Calculated properties

[r2SCAN+U] rhombohedral Cu3FeCmTi3O12 [R-3]: theoretical least direct gap = 1.66 eV, theoretical band gap with spin-orbit coupling = 1.19 eV